Compound & Symmetry & System & Method & Remark & Result \\
\hline
CdHgSSe & Pmn21 & neutral S-on-Se antisite, 32-atom cell & hybrid DFT (HSE06) & - & average outward movement of the atoms coordinating the defect site -0.086 Å; largest displacement of a host atom 0.095 Å \\
Ti-Ta-Mn-Ir compound TiTaMnIr & F$\bar{4}$3m, no. 216 & (110) slab, 6.5 Å film & DFT-PBEsol & doubtful & electron spin polarization in an energy window around E$_{F}$ -42.77 %; max. atomic spin moment m$_{s}$ 1.347 μB \\
Mg-Ni-Sn compound Mg$_{3}$Ni$_{8}$Sn & Cm, no. 8 & neutral vacancy on the Ni sublattice (VNi) (site 3 of 4), 36-atom cell & DFT (r2SCAN) & - & N(E) within ~0.4 eV of E$_{F}$ 0.930 states/eV per atom \\
cesium indium bromide CsInBr$_{3}$ & R$\bar{3}$, no. 148 & Cd-for-In substitution (CdIn) (site 1 of 2), 1 in 6 & r²SCAN+D3(BJ)-ATM & - & substitutional energy 0.1 eV \\